{"compound": "reaction RuCp2* → Ru(cyclo[CCHCHCHCH])(Cp)* + H* on Ru(0001) precovered with 1.3 (Cp) per nm²", "system": "1.59 nm² cell", "method": "harmonic transition-state theory on rev-vdW-DF2", "remark": "this method missed its lab check on clean surfaces' barriers; may be too fast, as any rise to the separated fragments isn't counted", "log10 of the forward rate constant in s⁻¹ at 200 °C": 13.0, "log10 of the forward rate constant in s⁻¹ at 300 °C": 13.1, "log10 of the forward rate constant in s⁻¹ at 400 °C": 13.1}
{"compound": "amorphous SiO₂ surface bearing 4.1 OH groups per nm²", "system": "reaction O-H* + HfCp(OMe)3 → O-Hf(C5H5)(OMe)2* + MeOH (HfCp(OMe)3 = (cyclopentadienyl)trimethoxohafnium) at a full inhibitor layer of acetic acid (bound by AcOH + OH* → C2H3O2* + H2O; 3.4 per nm²), 1.45 nm² cell, gas at 10 Pa", "method": "transition-state theory on r²SCAN+rVV10", "remark": "not checked against measurements; one patch of a glass that a learned potential made; the slab has a lower form; with estimated vibrations", "Arrhenius activation energy for reaction from the adsorbed state (250 °C) [eV]": 0.44, "log10 of the prefactor of the reaction from the adsorbed state in s⁻¹ at 250 °C": 13.1, "log10 k_fwd (k_fwd in s⁻¹, adsorbed reactant) at 250 °C": 8.9, "log10(k_rev/s⁻¹) at 250 °C": 10.0, "base-10 logarithm of the reactive sticking coefficient, 250 °C": -6.6}
{"compound": "low-density a-InGaZnO₄ (ρ = 5.53 g/cm³)", "system": "O atom (bonded to 1 Ga and 2 Zn at 1.80 to 1.95 Å), defect-free, quenched sample 5", "method": "HSE06 on r²SCAN geometries", "remark": "such values missed their lab check; a learned potential made the glass", "C_Q (e²qQ/h) of ¹⁷O [MHz]": 5.31}
{"compound": "bare copper(111)", "system": "inhibitor layer of benzotriazole (bound by benzotriazole → C6H4N3* + ½ H2), 1.48 nm² cell", "method": "r²SCAN+rVV10", "remark": "this method missed its lab check on layers' densities and losses", "differential reaction energy per molecule between coverages of 0 and 0.7 nm⁻² [eV]": -1.03, "differential reaction energy per molecule between coverages of 0.7 and 1.3 nm⁻² [eV]": -1.19, "differential reaction energy per molecule between coverages of 1.3 and 2 nm⁻² [eV]": -1.34, "differential reaction energy per molecule between coverages of 2 and 2.7 nm⁻² [eV]": -1.20, "differential reaction energy per molecule between coverages of 2.7 and 3.4 nm⁻² [eV]": -1.33, "differential reaction energy per molecule between coverages of 3.4 and 4 nm⁻² [eV]": -1.55}
{"compound": "LuPt2Si", "space_group": "Pnma", "system": "r2SCAN structure, axes c < b < a", "method": "PBEsol + Boltzmann transport with a constant relaxation time", "remark": "the same calculation in r2SCAN missed its lab check on Hall coefficients for a constant mean free path", "normal Hall coefficient at 295 K (low field along a, negative for n-type conduction) [×10⁻¹⁰ m³/C]": -4.17, "ordinary low-field Hall coefficient RH for B ∥ b at 295 K (negative for electrons) [×10⁻¹⁰ m³/C]": -3.08, "low-field ordinary Hall coefficient RH at 295 K for B ∥ c [×10⁻¹⁰ m³/C]": -1.91, "direction-averaged ordinary low-field Hall coefficient RH at 295 K (negative for electrons) [×10⁻¹⁰ m³/C]": -3.05}
{"compound": "Co_5 on single-layer WS₂", "system": "lowest form found, unreacted with the surface", "method": "DFT-PBEsol", "remark": "the same calculation in r2SCAN+rVV10 missed its lab check", "energy released per atom when isolated adatoms aggregate into the cluster (positive if exothermic) [eV]": 0.59, "adatom detachment energy (one atom, final state an isolated adatom) [eV]": 0.50, "E_form per atom (vs. bulk metal) [eV]": 2.06, "binding energy per atom relative to free atoms (positive = bound) [eV]": 3.75}
{"compound": "bare TiN(100) slab", "system": "bis(cyclopentadienyl)dihydridomolybdenum adsorbed on a full inhibitor layer of butanethiol (bound by BuSH → C4H9S* + ½ H2; 5.6 per nm²), 1.78 nm² cell", "method": "r²SCAN+rVV10", "remark": "not checked against measurements; the reference layer relaxed to a lower form", "adsorption energy for molecular (undissociated) adsorption, negative if favourable [eV]": -0.39}
{"compound": "amorphous HfO₂ surface bearing 6.7 OH groups per nm²", "system": "reaction O-H* + Hf(NO3)4 → O-Hf(NO3)3* + HNO3, 1.19 nm² cell, gas at 10 Pa", "method": "transition-state theory on optB88-vdW//r²SCAN+rVV10", "remark": "r2SCAN+rVV10 missed its lab check on sticking probabilities; a lower, reacted state exists; one patch of a glass that a learned potential made", "Arrhenius activation energy for reaction from the adsorbed state (250 °C) [eV]": 0.89, "log10 k_fwd (k_fwd in s⁻¹, adsorbed reactant) at 250 °C": 4.5, "log10(k_rev/s⁻¹) at 250 °C": 9.9, "base-10 logarithm of the reactive sticking coefficient, 250 °C": 0.0}
{"compound": "a shorted capacitor of polar (Pca21) Hf0.5Zr0.5O2 (001) between W(110) electrodes", "system": "8 cation planes thick, ordered alloy, bcc W strained to fit the film, abrupt single-domain model, polarization counted from cubic fluorite, with 1/2 O added for each outermost cation at its top interface, polarized away from the top interface, planes counted from the interface that the polarization points away from", "method": "r²SCAN+rVV10", "remark": "not checked against measurements", "polar cation–anion off-centring along the film normal in cation layer 7 [Å]": 0.31}
{"compound": "an O vacancy holding one H in amorphous In-Sn oxide (In:Sn = 9:1)", "system": "charge +1, with H bonded to In at 1.96 Å, In at 2.07 Å, In at 2.43 Å, and 2.63 Å from the nearest O", "method": "DFT (r2SCAN)", "remark": "a learned potential made the glass; this method's wavenumbers just missed their lab check", "wavenumber of the stiffest harmonic H mode [cm^-1]": 1274, "H Bader charge [e]": -0.50}
{"compound": "Σ7 (0001) twist grain boundary in hcp Re", "method": "DFT (r2SCAN)", "nearest-neighbour Re–Re spacing (minimum) [Å]": 2.55}
{"compound": "gas-phase reaction SnEtCl3 → SnHCl3 + C2H4", "method": "ωB97M-V//PBE0-D3(BJ)", "remark": "not checked against measurements", "ΔH‡_298K for a single step [kJ/mol]": 313.0, "ΔG^‡ for one step at 298 K, 1 bar [kJ/mol]": 318, "ΔG^‡ for one step at 500 K, 1 bar [kJ/mol]": 320, "ΔG^‡ for one step at 700 K, 1 bar [kJ/mol]": 322}
{"compound": "MFM capacitor at 0 V (ferroelectric: tetragonal P4mm PbTiO₃ (001), both electrodes: Rh (001))", "system": "17 cation planes thick, ending in TiO2, fcc Rh strained to fit the film, abrupt single-domain model, at the interface that the polarization points toward", "method": "r²SCAN+rVV10", "remark": "not checked against measurements", "distance between the film's outermost cation plane and the first electrode plane [Å]": 1.89, "buckling Δz of the first electrode plane [Å]": 0.00, "QTAIM charge per unit area on the closer half of the electrode [e/nm²]": -0.41, "average Bader charge of the film's outermost O atoms [e]": -1.18, "height of the film's outermost O atom relative to its last cation plane [Å]": -0.23}
{"compound": "missing oxygen atom in amorphous In-Ga-Zn oxide with In, Ga and Zn in the atomic ratio 3:1:2", "system": "mean over sites, Fermi level at the conduction band minimum, against ½O2", "method": "hybrid DFT (HSE06)", "remark": "a learned potential made the glass; not checked against measurements", "E_f (q = +2) [eV]": 2.59}
{"compound": "tungsten", "space_group": "Im3̄m", "system": "substitutional Bi dopant (Bi_W)", "method": "PBEsol + defect scattering theory", "remark": "spin-orbit coupling would change it", "Δρ0/c in the dilute limit [μΩ cm per at.%]": 9.15}
{"compound": "amorphous SiO₂ sandwiched between Ru(0001) electrodes with 1.1 additional O atoms/nm²", "system": "O atom (bonded to 2 Si at 1.61 to 1.62 Å with an angle of 146°; 2.5 Å from the defect's centre; 3.5 Å into the amorphous SiO2 from the electrode's outer plane) at F on O's site (2.4 Å into the amorphous SiO2 from the electrode's outer plane) in a stack", "method": "r²SCAN ΔSCF", "remark": "atoms' shifts narrowly missed their lab check; one small model of the interface", "O 1s core-level shift (CLS) referenced to the same atom in the defect-free cell [eV]": 0.67}
{"compound": "La-substituted Al₀.₇₅Sc₀.₂₅N in the layered hexagonal phase, kept flat, with La at 16.7% cation-site occupancy", "system": "stress-free, one quasi-random Al28Sc12La8N48 cell", "method": "r²SCAN+rVV10", "remark": "not checked against measurements", "ΔE vs. wurtzite (B4) [meV per formula unit]": 181.8}
{"compound": "HZO", "space_group": "Cmmm", "system": "Cu at an interstitial site (Cuᵢ)", "method": "r²SCAN with HSE06 band edges", "remark": "a lower state may be missing; a further charge may be stable", "highest stable defect charge state [e]": 3, "lowest stable charge state q [e]": 1}
{"compound": "the aqueous cleavage of the Ga-O bond of Ga(OH)2(H2O)-OSn(OH)3 (a cluster model of an oxide of In, Ga, Zn or Sn, such as IGZO or ITO) by HCl", "system": "3 further explicit waters, etchant at 1 mol/L, its parts already together, a path on which the metal first binds the new group", "method": "ωB97M-V/SMD//B3LYP-D4", "remark": "this method missed its lab check; the vibrations don't confirm a saddle; the metal has fewer neighbors than in many solids, so may react far more easily than its film; the metal may hold too few waters; ωB97M-V's barriers on metals are below measured ones; forms with a further bridge, which can be much lower, were left out", "in vacuo electronic energy contribution to the free energy of activation at 25 °C [kJ/mol]": 80.7, "implicit solvation contribution to the free energy barrier at 25 °C [kJ/mol]": -48.9, "ΔZPVE term in ΔG‡ (25 °C) [kJ/mol]": -9.2, "thermal enthalpy contribution to the Gibbs free energy of activation at 25 °C [kJ/mol]": -0.4, "entropy term (-TΔS) of the free energy barrier at 25 °C [kJ/mol]": 0.4}
{"compound": "FeSi-type RuSi", "space_group": "P213", "system": "I on Si's site", "method": "hybrid DFT (HSE06)", "remark": "an unsure finite-size correction; spin-orbit coupling matters here, and is left out; a less sure level; a charge may not be stable; this method missed its lab check", "(3+/2+) thermodynamic transition level above the valence band edge [eV]": 0.28, "(3+/2+) thermodynamic transition level below the conduction band edge [eV]": 0.47, "(2+/1+) thermodynamic transition level above the valence band edge [eV]": 0.40, "(2+/1+) thermodynamic transition level below the conduction band edge [eV]": 0.35}
{"compound": "perovskite-type SrZrO₃ in which calcium replaces 4 of the strontium atoms in 8 formula units", "system": "one quasi-random cell, stress-free, space group Pm, pseudocubic axes a ≤ b ≤ c", "method": "DFT (LDA)", "remark": "not checked against measurements; the perovskite cell's tilts and polarity may come from its cation order; includes local shifts around the defects", "mean Zr polar displacement ⟨ua⟩ [Å]": 0.000, "mean polar off-centring of zirconium along the b axis [Å]": 0.007, "c component of the average Zr polar displacement [Å]": 0.007}
{"compound": "trigonal Te", "space_group": "P3121", "system": "interstitial Mo", "method": "r²SCAN+rVV10", "remark": "the spin is unsure; a lower state may be missing", "number of unpaired electrons in the +3 charge state": 1, "number of unpaired electrons in the +2 charge state": 2, "m_loc(Mo), q = +3, PAW-sphere projection [Bohr magnetons]": 0.95, "m_loc(Mo), q = +2, PAW-sphere projection [Bohr magnetons]": 1.55}
{"compound": "a-GaZnO (Ga:Zn = 1:2)", "system": "12 O atoms (those within 4 Å of the defect) at interstitial H (charge -1; as H on metal; nearest metals Zn at 1.6 Å, Zn at 1.8 Å, Ga at 2.8 Å, Ga at 2.9 Å and Ga at 3.1 Å)", "method": "DFT (r2SCAN)", "remark": "not checked against measurements; a learned potential made the glass; usually not the lowest form at this charge; without the cell's charged background, about 0.2 eV higher per unit of positive charge", "average initial-state O 1s BE shift vs. the same atoms in the defect-free cell [eV]": -0.19}
{"compound": "rutile (titania)", "system": "Cu substituting for Ti (Cu_Ti), charge 0, spin 3/2, about C1 symmetry, nucleus: O with 3 Ti at 1.93 to 2.03 Å, 4.58 Å from the atom with the most spin, mean of 2 alike", "method": "hybrid DFT (HSE06)", "remark": "a lower, rearranged state exists", "integrated p spin density inside the atomic PAW sphere [electrons]": 0.019}
{"compound": "gas-phase dissociation W(C2Me2)(CO)4 → W(C2Me2)(CO)3 + CO", "system": "C2Me2: 2-butyne", "method": "ωB97M-V//ωB97X-D3(BJ)", "remark": "not checked against measurements", "dissociation energy at 0 K [eV]": 1.82}
{"compound": "B-tantala", "system": "Pb substituting for Ta (Pb_Ta)", "method": "hybrid DFT (HSE06)", "closest lead–oxygen distance, charge state +1 [Å]": 2.00, "Pb dopant offset from the lattice site at q = +1 [Å]": 0.31, "closest lead–oxygen distance, charge state 0 [Å]": 2.06, "Pb dopant offset from the lattice site at q = 0 [Å]": 0.13, "closest lead–oxygen distance, charge state -1 [Å]": 2.03, "Pb dopant offset from the lattice site at q = -1 [Å]": 0.02}
{"compound": "In-Ga-Zn oxide (amorphous, 1:3:2 metal atomic ratio)", "system": "O atom (bonded to 2 Ga and 1 Zn; 3.90 Å from the defect) at interstitial H (charge +1; as a hydroxyl; nearest metals Ga at 2.3 Å, Zn at 2.4 Å, Ga at 3.3 Å, Zn at 3.3 Å and Zn at 3.4 Å)", "method": "DFT (r2SCAN)", "remark": "such values missed their lab check; a learned potential made the glass", "C_Q (e²qQ/h) of ¹⁷O [MHz]": 3.91, "asymmetry parameter η of the electric field gradient tensor": 0.26}
{"compound": "Ge-Ge bond cleavage by F⁻ in the germanium cluster model Ge(GeH₃)₂(OH)-GeH₃ in water", "system": "3 further explicit waters, etchant at 1 mol/L, direct path with no adduct", "method": "LC-ωPBE-D3(BJ)/SMD//B3LYP-D4", "remark": "this method missed its lab check", "reactant-complex free energy at 25 °C, referenced to the free reactants [kJ/mol]": 29.3, "ΔG of the intermediate vs. separated reactants (bond broken, new group bound to the center, 25 °C) [kJ/mol]": 132.0, "TS2 free energy referenced to the free reactants (H-transfer step, T = 25 °C) [kJ/mol]": 143.0, "ΔG of the product complex vs. separated reactants (25 °C) [kJ/mol]": 61.9}
{"compound": "Ge(100)-(2×1):H with one H per dimer atom", "system": "etch step (*Ge)2(*GeH)GeH + HF(g) + HF(g) → (*Ge)2(*GeH)GeF + HF(g) + H2(g) (HF replacing H, with a second HF as the proton's relay), 1.28 nm² cell", "method": "r²SCAN+rVV10", "remark": "not checked against measurements", "co-adsorption energy of the two reactant molecules (negative if bound) [eV]": -0.62, "ΔE (separated reactants → separated products) [eV]": -0.37, "relative energy of the adsorbed product state (separated reactants = 0) [eV]": -0.99, "desorption energy E_des of both gas-phase products [eV]": 0.61}
{"compound": "(123) twin in C54 TiSi₂", "system": "with a the shortest axis and c the longest", "method": "RPBE", "remark": "not checked against measurements; a lower structure may exist", "W_sep [J m-2]": 2.19}
{"compound": "the aqueous cleavage of the In-As bond of InCl2(H2O)-AsH2 (a cluster model of InAs) by water", "system": "3 further explicit waters, in pure water, hydrolysis", "method": "B3LYP-D4/C-PCM", "remark": "this method missed its lab check; the metal has fewer neighbors than in many solids, so may react far more easily than its film; the metal may hold too few waters; ωB97M-V's barriers on metals are below measured ones", "Gibbs free energy rise ΔG (25 °C, between the two barrier-defining points of ωB97M-V) [kJ/mol]": 79.2}
{"compound": "oxygen vacancy (V_O) in a-Ga₂O₃", "system": "180-atom sample no. 7", "method": "HSE06 (relaxed in HSE06) + transition-state theory with r²SCAN prefactors", "remark": "a learned potential made the glass; not checked against measurements; corrected for the glass's own relaxation", "log D (base 10, D in cm²/s) at 100 °C with EF pinned at the CBM and trapping in the 0 charge state": -28.5, "log D (base 10, D in cm²/s) at 200 °C with EF pinned at the CBM and trapping in the 0 charge state": -22.5, "log D (base 10, D in cm²/s) at 300 °C with EF pinned at the CBM and trapping in the 0 charge state": -18.6, "log D (base 10, D in cm²/s) at 400 °C with EF pinned at the CBM and trapping in the 0 charge state": -15.8}